DFT results

With HSE, we obtain for As$_4$In$_7$N$_2$P in Imm2, No. 44 a computed gap between filled and empty levels of 0.000 eV.
With HSE, we obtain for Sn substituting for In (site 3 of 3) in Cu4In3AlSe8 in P1 (1 in 6) a computed gap between filled and empty levels of 0.000 eV.
With r²SCAN, we obtain for a substitutional O impurity at the C site (OC) in CSi$_4$Sn in P3m1, No. 156 (1 in every 4 substituted) a computed gap between filled and empty levels of 0.142 eV.
Calculations on a substitutional As impurity at the Al site (AsAl) (next to 3 C) in Al$_6$C$_3$N$_2$ in R-3m, No. 166 (1 in every 18 substituted) with HSE yield a computed gap between filled and empty levels of 0.000 eV and a largest spin moment on one atom of 0.000 μB.
With HSE, we obtain for a neutral missing Si atom (VSi) (site 2 of 5) in Ge$_7$Si$_5$ in Pm, No. 6 (24 atoms per supercell) a computed gap between filled and empty levels of 0.000 eV.
With WC, we obtain for a neutral missing Si atom (VSi) (next to 4 Si) in C$_2$Ge$_5$Si$_5$ in P3m1, No. 156 (36 atoms per supercell) a computed gap between filled and empty levels of 0.000 eV.
With HSE12s, we obtain for a substitutional Cs impurity at the Rb site (CsRb) in Mo$_3$RbS$_3$ in P6$_3$/m, No. 176 (1 in every 4 substituted) (remark: doubtful: the cell isn't fully relaxed) a computed gap between filled and empty levels of 0.066 eV.
With BLYP, we obtain for a neutral missing Np atom (VNp) in B$_6$Np in P4/mmm, No. 123 (28 atoms per supercell) (remark: doubtful: the moment doesn't fit the electron count, so bands are partly filled on this k-mesh) a computed gap between filled and empty levels of 0.000 eV.
With DD-RSH-CAM, we obtain for a substitutional H impurity at the Si site (HSi) in 2H-CSi in P6$_3$mc, No. 186 (1 in every 24 substituted) a computed gap between filled and empty levels of 1.811 eV, a net spin moment of the cell of 1 μB and a largest spin moment on one atom of 0.381 μB.
With GGA-PBEsol, we obtain for a substitutional As impurity at the S site (AsS) in AgCuGeHgS$_4$ in I-4, No. 82 (1 in every 16 substituted) a computed gap between filled and empty levels of 0.000 eV.
Calculations on a neutral missing P atom (VP) (site 3 of 5) in AlIn$_5$NP$_5$ in Cm, No. 8 (24 atoms per supercell) with HSE yield a computed gap between filled and empty levels of 0.000 eV.
With GGA-PBEsol, we obtain for Ir substituting for Ge in half-Heusler TiPtGe in F-43m (1 in 8) (remark: doubtful: the moment doesn't fit the electron count, so bands are partly filled on this k-mesh) a computed gap between filled and empty levels of 0.000 eV.